First-principles data

Crystal & System & Functional & Remark & Result \\
\hline
BuOH adsorbed on amorphous SiO2 with 2.1 OSiMe3 and 2.1 OH per nm² & molecularly adsorbed at 0.69 per nm² & ωB97M-V//r2SCAN+rVV10 & not checked against measurements; distant slab atoms move, so it may depend on the cell's size; one small patch, and a learned potential made the glass; the surface is metastable, as it has a lower form & adsorption energy (negative if bound) -0.97 eV \\
nitrogen adatom on amorphous HfO$_2$ with a surface OH density of 6.7 per nm² & θ = 0.84 nm⁻² & HSE06-D3//r2SCAN+rVV10 & not checked against measurements; one small patch, and a learned potential made the glass; a bond of the surface opens & adsorption energy (negative if bound) -1.70 eV; adsorption energy with respect to 1/2 N$_2$(g) 3.21 eV \\